diffusion of C along the coincidence interface between Ir(111) and Ti-terminated TiN(111), near-coincidence 16:13 cell, rotated through 13.9°, TiN layer under 0.8% and 0.8% in-plane strain by RPBE (remark: the same calculation in r2SCAN missed its lab check; an idealized interface; metastable, as the host can rebuild around the defect) → activation enthalpy of diffusion in the [-101] direction, including any defect formation enthalpy 2.50 eV, activation enthalpy of diffusion in the [1-21] direction, including any defect formation enthalpy 2.50 eV, change in diffusion activation energy from bulk to boundary (direction of lowest activation energy) 1.01 eV, activation energy in the easiest direction minus the bulk value, plus the segregation energy -0.99 eV
WN (tungsten mononitride) (space group Pm-3m), substitutional Bi impurity at the N site, chemical potentials bounded by the elemental phases or spontaneous vacancy formation, competing compounds not considered by r²SCAN (remark: not checked against measurements) → solution energy of Bi under W-rich conditions, relative to bulk Bi 8.88 eV, solution energy of Bi under N-rich conditions, relative to bulk Bi 9.84 eV
reaction Ru(EtCp)2* → Ru(EtCp)* + (EtCp)* on Al-terminated RuAl(100) precovered with 4.3 C2H5 per nm², supercell area of 1.61 nm² by harmonic transition-state theory on optB88-vdW//rev-vdW-DF2 (remark: the same calculation in rev-vdW-DF2 missed its lab check on clean surfaces' barriers; the saddle has no imaginary mode on a rigid slab; DFT didn't follow the whole path; may be too fast, as any rise to the separated fragments isn't counted) → log10 k_f(200 °C) in s⁻¹ -14.9, log10 k_f(300 °C) in s⁻¹ -10.0, log10 k_f(400 °C) in s⁻¹ -6.6, log10 γ (reaction probability per gas-phase collision with the surface, no blocking by the layer, 300 °C) -20.9
gaseous Cr(CO)4(NH3)⁻, anion of: amminetetracarbonylchromium by ωB97M-V//ωB97X-D3(BJ) → spin multiplicity of the lowest electronic state 2
CH3CH(CH3)NCHCH3 on Co/Si-terminated CoSi2(110) by rev-vdW-DF2 (remark: this method missed its lab check) → adsorption energy E_ads (negative = bound) -1.69 eV, formation energy referenced to gas-phase CH4, NH3 and H2 2.83 eV
AlN (aluminum nitride), substitutional Na impurity at the Al site, charge -1, spin 1/2, about Cs symmetry, nucleus: N with 3 Al at 1.88 to 1.91 Å and 1 Na at 2.22 Å, with the most spin by HSE → isotropic part of the nitrogen-14 hyperfine tensor 20.9 MHz, ¹⁴N anisotropic hyperfine constant b (A∥ = a + 2b) 36.1 MHz, quadrupolar coupling constant C_Q for nitrogen-14 5.32 MHz, η_EFG 0.02, net spin within the atom's Voronoi cell 0.766 electrons, spin-up minus spin-down s occupation in the atom's PAW sphere 0.017 electrons
TiN(111) with a full NH adlayer extending the nitrogen sublattice, O atom (bonded to O, and to Ti of the surface; one of 2 alike) of intact adsorbed O2, adsorption density 1.08 nm⁻² by r2SCAN on r2SCAN+rVV10 geometries (remark: an idealized termination; a bond of the surface opens) → ground-state QTAIM charge of O -0.57 e, Bader charge of O with the core hole (hole charge included) -0.39 e, adsorbate's uptake of Bader electrons in response to core ionisation (overstates the charge transfer) 0.72
H–I bond scission in adsorbed HI to give adatoms on chlorine-precovered Ru(0001) (6.9 Cl atoms/nm²), supercell area of 1.02 nm² by r2SCAN+rVV10//rev-vdW-DF2 (remark: the same calculation in rev-vdW-DF2 missed its lab check on clean surfaces' barriers) → activation barrier relative to the adsorbed reactant 0.20 eV, E_TS − E(separately adsorbed products) 1.56 eV
ZnTe (zinc telluride), H in an interstitial position complexed with a substitutional Cl impurity at the Te site, charge 0, C2v symmetry, local vibrational mode: the 3rd highest of 4, a bend or wag of H across its bonds to Zn and Zn by r²SCAN → proportion of the vibrational mode's kinetic energy localised on the hydrogen of the defect 0.99, vibration angle of the defect's H atom from a ⟨110⟩ direction 0 °
GaAs (gallium arsenide), H in an interstitial position complexed with a substitutional Se impurity at the As site, ground-state configuration in each charge state by HSE (remark: the pair may not be bound) → relaxation volume ΔV_rel of the +2 charge state, Fermi energy at the valence band edge 18.3 Å³, trace of the relaxation volume tensor for q = +2, E_F at the CBM 56.1 Å³, lowest (most negative or least positive) strain derivative of the formation energy among defect orientations, (001) biaxial tension, charge state +2, Fermi level at the valence band maximum -96 meV/%, largest (most positive) strain derivative of the formation energy among defect orientations, (001) biaxial tension, charge state +2, Fermi level at the valence band maximum -93 meV/%, lowest slope of formation energy vs. tensile strain among defect orientations, uniaxial stress along [110], charge +2, Fermi level at the valence band maximum -62 meV/%, upper limit over orientations of the formation energy vs. tensile strain slope, uniaxial stress along [110], charge +2, Fermi energy at the valence band edge -32 meV/%
P63mc GaN containing 2.7×10²¹ cm⁻³ of Hg_Ga substitutional defects (6.25% of Ga sites), periodically repeated neutral dopants, lattice constants fixed at the undoped r2SCAN values, no SOC by r²SCAN (remark: not checked against measurements) → magnetic moment per impurity atom 1 μ_B, atom-resolved magnetic moment M(Hg) 0.10 μ_B, magnetic moment μ_NN on the neighbors of Hg 0.66 μ_B
monoclinic-phase HfO2(001) capacitor with Ti3AlC(001) electrodes, Al atom (bonded to 7 Ti at 2.72 to 2.90 Å, 1 Al at 2.74 Å and 1 Hf at 3.35 Å; bonded to the added Al; in the electrode's outer plane) at Al on Ti's site (in the electrode's outer plane) in a stack by r2SCAN ΔSCF (remark: atoms' shifts narrowly missed their lab check; one small model of the interface; the stack's own moments are left out) → Al 2p BE (vs. E_F, calibrated to one measured line) 71.75 eV
clean Ag(111) surface, surface Ag atom (bonded to 9 Ag, and to C of the adsorbate; 0.1 Å above the adsorbate-free surface's top heavy atom) beside the adsorbed product of the step ZnEt2 → ZnEt* + Et*, adsorption density 0.87 nm⁻² by PBEsol ΔSCF on r2SCAN+rVV10 geometries (remark: its lab check passed, but had no case like this; the product may have lower forms) → Ag 3d5/2 binding energy (referenced to the Fermi level, calibrated to one measured line) 368.15 eV, Ag 3d5/2 BE shift from the substrate signal -0.16 eV
diamond(100)-(2×1), with one H on each dimer atom, after replacing 7.9 H per nm² by Br, 1.01 nm² cell by r2SCAN+rVV10 → back-bond scission count per cell 0
W(110)/a-SiO2/W(110) stack with 1.8 extra O atoms per nm², O atom (bonded to 1 Si at 1.60 Å and 1 La at 2.20 Å with an angle of 137°; bonded to the added La; 4.5 Å into the amorphous SiO2 from the electrode's outer plane) at La on Si's site (3.0 Å into the amorphous SiO2 from the electrode's outer plane) in a stack by LAK ΔSCF on r2SCAN geometries (remark: atoms' shifts narrowly missed their lab check; one small model of the interface; the stack has a lower, rebuilt form; includes a wider rearrangement of the stack; atoms move off their sites; the oxide's binding energies are probably too high) → O 1s BE (vs. E_F, calibrated to one measured line) 530.73 eV
Si(100)-(2×1), with one NH2 and one H on each dimer, and every NH2 on the same side of the row, O atom (bonded to 2 Si of the surface) of reacted N2O (split into N2 (with no bond to the surface) and O (on Si)), coverage 0.85 per nm² by PBEsol ΔSCF on r2SCAN+rVV10 geometries (remark: other products may be lower) → O 1s binding energy (referenced to the vacuum level of the adsorbate-free surface, calibrated to one measured line) 535.42 eV
Rh(cyclo[CH2CH2CHCHCH2CHCHCH]) adsorbed on Rh(100) by rev-vdW-DF2 → nearest-neighbor distance from adsorbate Rh to surface Rh 2.55 angstrom, shortest C–Rh bond length between adsorbate and surface 2.11 angstrom, longest carbon-carbon bond length in the adsorbate 1.54 angstrom, maximum Rh-C bond length within the adsorbate 2.17 angstrom
interstitial-type Ga defect near the boundary of non-crystalline Al2O3 on non-crystalline InGaZn4O7, 1.0 Å past interface 1 into the amorphous InGaZn4O7, for q = +3 bound to 5 O, for q = +1 bound to 3 O + 1 Zn by HSE (remark: one site in one model; one charge is only metastable; includes a wider rearrangement of the stack; the defect moves or rebonds away from this site; this method missed its lab check) → E(+3/+1) − E_V, with E_V of amorphous Al2O3 2.80 eV, depth of the (+3/+1) defect level below the conduction band edge of amorphous Al2O3 2.64 eV
CuAl2 (copper dialuminide) (space group I4/mcm), Ca diffusion by exchange with a vacancy, occupying the Al lattice site, associated with a missing Al atom by optB86b-vdW on r2SCAN geometries (remark: not checked against measurements; an upper bound; activation energies built on it missed their lab check) → barrier to migration parallel to the (110) plane 1.82 eV, upper-bound activation energy for migration in three dimensions 2.17 eV, E_saddle,max (solute hops) − E_min (solute–vacancy pair) 1.40 eV
WO3 (tungsten(VI) oxide) (space group P2_1/c), Au in an interstitial position by r²SCAN (remark: a lower state may be missing; the spin is unsure) → no. of unpaired electrons for defect charge +4 1, no. of unpaired electrons for defect charge +3 0.0, no. of unpaired electrons for defect charge +2 1, no. of unpaired electrons for defect charge +1 0.0
amorphous In-Ga-Zn oxide (In:Ga:Zn = 1:1:2), O atom (bonded to 2 In, 1 Ga and 1 Zn; 2.94 Å from the defect) at an O vacancy (charge +2; the missing O was bonded to 1 Ga and 3 Zn; nearest metals Zn at 2.2 Å, Zn at 2.3 Å, Zn at 2.3 Å, Ga at 2.7 Å and Zn at 3.2 Å) by r²SCAN (remark: not checked against measurements; a learned potential made the glass; without the cell's charged background, about 0.2 eV higher per unit of positive charge; with the core hole its sign may differ) → initial-state O 1s core-level shift (CLS) from the mean O binding energy in the defect-free film 0.14 eV, initial-state ΔBE(O 1s) vs. the same atom without the defect 0.08 eV
SiGe (F-43m) with V on 3.12% of the Ge sites (7.3×10²⁰ cm⁻³), ordered alloy, periodic array of neutral dopants, at the undoped r2SCAN lattice, no spin-orbit coupling by r²SCAN (remark: not checked against measurements) → band centre of the majority-spin V d states in the conduction band above the VBM 1.26 eV, minimum energy of the spin-majority V d level in the CB, measured from the valence band maximum 0.91 eV, top of the majority-spin V d level in the conduction band above the valence band edge 1.61 eV, percent occupancy of the majority-spin V d resonant level in the conduction band 0.0 %, localization on V of the majority-spin V d level in the CB 46 %
Mo(NH2)(PF3)3* → Mo(NH2)(PF3)2* + PF3* on the Mo/N-terminated β-Mo2N(001) surface by harmonic transition-state theory on optB88-vdW//rev-vdW-DF2 (remark: the same calculation in rev-vdW-DF2 missed its lab check on barriers; further bonds break past the saddle) → log10 k_f(200 °C) in s⁻¹ 2.3, log10 k_f(300 °C) in s⁻¹ 4.0, log10 k_f(400 °C) in s⁻¹ 5.2, 300 °C reverse rate constant per site at unit coverages, log10(k/s⁻¹) 6.7
product-side complex on the gas-phase ligand-exchange pathway from Ru(CH3)F4 + Al(CH3)3 to Ru(CH3)2F3 + Al(CH3)2F, S = 3/2 by ωB97X-D3(BJ) → length of the Ru–F bond that is cleaved in the reaction 2.50 angstrom, Mayer bond index of the Ru-F bond that the reaction cleaves 0.11, length of the Al–C bond that is cleaved in the reaction 4.71 angstrom, Mayer bond index of the Al-C bond that the reaction cleaves 0.00, Ru-C bond distance (bond that forms during the reaction) 2.01 angstrom, Mayer bond order of the Ru–C bond formed in the reaction 1.10